- MgBe2Se2S (Cc): PBEsol εs 7.9
- rock-salt SrS, uniaxial [111] strain of +0.8%: PBEsol computed Eg (direct) 2.760 eV [experimental value: unstrained SrS (NaCl type, Fm-3m): smallest direct gap = 4.83 eV (single crystal, 2 K, direct gap at X point)]
- WAgGa (P4/nmm): PBEsol incompressibility 154 GPa
- ZnS (P3m1), biaxial ε∥ = +2.4%, (0001) plane: GW (G0W0 from PBE) computed Eg (direct) 3.091 eV [experimental value: unstrained ZnS (sphalerite, F-43m): band gap = 3.6 eV (at Γ)]
- Ca2Au (Cmce), +0.5% uniaxial strain along [100]: r2SCAN density of electronic states g(E) within roughly 0.2 eV on either side of the Fermi level 0.743 states/eV per atom
- WHfSi2 (Imm2): PBEsol lowest Γ-point phonon frequency excluding acoustic modes (imaginary reported as negative) 26.10 cm^-1
- RbSnInBr4Cl2 (C2): HSE06 computed energy band gap 3.09 eV
- ZrTiSi2 (P21/m): HISS density of electronic states g(E) within roughly 0.2 eV on either side of the Fermi level 0.170 states/eV per atom
- SrPbHf2O6 (Imm2), uniaxial [001] strain of -2%: HSE06 computed energy band gap 4.67 eV
- W3Ru (Pm-3n): HSE06 volume 15.3 Å3/atom
- ScFeGa5 (P4/mmm): vdW-DF-cx volume 15.7 Å3/atom
- pyrochlore Y2Hf2O7 (Fd-3m): r2SCAN+D3(BJ) lowest Γ-point phonon frequency excluding acoustic modes (imaginary reported as negative) 56.60 cm^-1, direction-averaged optical dielectric constant 4.204, long-wavelength index of refraction (isotropic average) 2.050, birefringence Δn (ne − no) 0.000
- Zr4AuSnC2 (P-6m2): MACE-MPA-0 (machine-learned potential) incompressibility 148 GPa
- Sn4Cd2SeTe5 (P3m1): PBEsol volume 28.9 Å3/atom
- Zr3Ta2AlC2 (P3m1): LDA (remark: doubtful: it includes the strain energy of another functional's geometry) formation energy per atom -0.49 eV/atom
- Ga3Al2As4Sb (R3m): TM (remark: doubtful: the cell isn't fully relaxed) electron effective mass m* 0.07 m_e
- zircon-type TiSiO4: PET-OMAD-S (machine-learned potential) polycrystalline shear modulus in the Voigt-Reuss-Hill approximation 102.8 GPa, Hill-averaged Young's modulus 268.1 GPa, elastic modulus C11 393.2 GPa, elastic modulus C12 91.56 GPa, elastic modulus C13 168.8 GPa, elastic modulus C33 425.1 GPa
- ZrSe3 (P21/m): HSE06+D3(BJ) computed energy band gap 0.66 eV [experimental value: optical gap = 1.2 eV (ZrSe3 type, optical absorption)]
- MgCd4S5 (Imm2): PET-OMat-S (machine-learned potential) incompressibility 54 GPa
- Ba4Sr2Te3S3 (Cm): HSE06 volume 36.2 Å3/atom
- Mn4Co4BiSb3 (P-43m): AM05 density of electronic states g(E) within roughly 0.4 eV on either side of the Fermi level 0.693 states/eV per atom, spin polarisation near the Fermi level 66.19 %, maximum spin magnetic moment on a single atom 3.164 μ_B
- Ba2Cu3AgO4 (C2/m): PBEsol (remark: without LO-TO splitting) highest phonon wavenumber at q = 0 (without LO–TO splitting) 622 cm^-1
- Ir3Cu (R-3m): PBEsol theoretical density 19.61 g/cm³, average nearest-neighbor distance ⟨dNN⟩ 2.639 Å, length of lattice vector a 2.697 Å, c lattice constant 25.82 Å, Cu-site bond length averaged over the 12 nearest neighbours 2.659 Å
- YMoGe (P4/nmm), constrained to the YTaGe lattice: HISS net spin moment 0.25 μB per atom